Computed values

Compound	Space group	Theory	Volume scaling exponent of the magnetic moment	Inverse volume compressibility [GPa]
A15 Cr₃Ir	-	r2SCAN	2.62	165
V₈Cr₂Mn	#12	r2SCAN	17.5	122
Y₂AlCrO₆	#14	r2SCAN+U	0.15	210
HfV₃Ga₂N₂	#156	r2SCAN	8.71	157
monoclinic TcO₂	-	r2SCAN	2.53	197
Sc₆IrTe₂	#189	r2SCAN	3.17	78.4
Mn₅Co	#12	r2SCAN	0.64	95.3
Sc₄Mg₃Au	#123	r2SCAN	2.73	60.4
V₇S₈	#2	r2SCAN	0.61	92.4
Ba₈AsN₄	#12	r2SCAN+rVV10	-1.06	26.3
Ba₈PdO₂	#12	r2SCAN+rVV10	-0.28	10.1
Zr₂Ni₉Zn	#123	r2SCAN	1.40	188